Computed values

r2SCAN meta-GGA gives HfMgSc (space group P3m1) a lowest optical phonon at the zone centre (negative if imaginary) of 99.30 cm⁻¹.
HSE06+D3(BJ) gives ZrSnS2Te2 (space group P3m1) a lowest optical phonon at the zone centre (negative if imaginary) of 30.92 cm⁻¹.
HSE06+D3 predicts that SSeSi (space group C2/m) (-3% isotropic strain within the (001) plane) has a lowest optical phonon at the zone centre (negative if imaginary) of 51.38 cm⁻¹.
rVV10 gives VN2S6 (space group R3) (+1.5% biaxial strain in the (0001) plane) a lowest optical phonon at the zone centre (negative if imaginary) of 109.5 cm⁻¹.
PET-OMAD-S (machine-learned potential) predicts that C₄HfTaV₂ (space group Pmm2) has a lowest optical phonon at the zone centre (negative if imaginary) of 112.0 cm⁻¹.
DFT (PBEsol) gives BeHg3S4 (space group I-42m) a lowest optical phonon at the zone centre (negative if imaginary) of 29.64 cm⁻¹.
r2SCAN+D3(BJ) predicts that AsClS (space group P2₁/m) has a lowest optical phonon at the zone centre (negative if imaginary) of -81.81 cm⁻¹.
rVV10 gives orthorhombic diantimony trisulfide (+2% strain along the [001] axis, no transverse cell relaxation) a lowest optical phonon at the zone centre (negative if imaginary) of 18.26 cm⁻¹.
DFT (PBEsol) gives TiSi4C5 (space group P3m1) a lowest optical phonon at the zone centre (negative if imaginary) of 90.10 cm⁻¹, a mean electronic relative permittivity of 9.615 and a long-wavelength refractive index (mean over directions) of 3.101.
r2SCAN meta-GGA predicts that MgHfPtZn (space group F-43m) (at 15 GPa) has a lowest optical phonon at the zone centre (negative if imaginary) of 122.8 cm⁻¹.
r2SCAN meta-GGA gives C₅Si₃TiW (space group P3m1) (uniaxial strain ε = -2.4% along [11-20]) a lowest optical phonon at the zone centre (negative if imaginary) of 73.50 cm⁻¹.
SevenNet-l3i5 (machine-learned potential) gives ScAl2Si (space group I4/mmm) a lowest optical phonon at the zone centre (negative if imaginary) of -94.09 cm⁻¹.